DFT results

DFT (r2SCAN) gives Sb_Bi in MgIn8Bi6 in R-3, no. 148 (1 in 12) an electronic density of states near the Fermi level (within about 0.4 eV) of 0.378 states/eV per atom.
r²SCAN-L predicts that Cr3Si-type Nb3Si has an electronic density of states near the Fermi level (within about 0.4 eV) of 1.086 states/eV per atom.
DFT (PBEsol) predicts that ZrPd3Ge2 in Pmc21, no. 26 has an electronic density of states near the Fermi level (within about 0.4 eV) of 0.580 states/eV per atom.
DFT (r2SCAN) gives Mo_Ti in L12 TiAl3 (1 in 8) an electronic density of states near the Fermi level (within about 0.4 eV) of 0.548 states/eV per atom.
DFT (r2SCAN) gives Sb_Zr[0] in HfZrSbAs in P-6m2, no. 187 (32-atom cell) an electronic density of states near the Fermi level (within about 0.4 eV) of 0.330 states/eV per atom.
HISS gives Fe2Pt5Ni7 in P4/mmm an electronic density of states near the Fermi level (within about 0.4 eV) of 0.305 states/eV per atom, a spin polarization near the Fermi level of -33.67 % and a highest spin moment of any atom of 3.479 μB.
HSEsol predicts that a neutral C interstitial in BaMg2InGa in I4mm (25-atom cell) has an electronic density of states near the Fermi level (within about 0.4 eV) of 0.414 states/eV per atom.
SCAN gives Sn_Al (site 2 of 5) in RuPt2Ni2Al5 in P4mm, no. 99 (10% Sn) an electronic density of states near the Fermi level (within about 0.4 eV) of 0.369 states/eV per atom.